Computed values

r2SCAN meta-GGA gives SrBi3Fe3TiO12 in R3, no. 146 a formation energy from the elements of -1.93 eV atom⁻¹.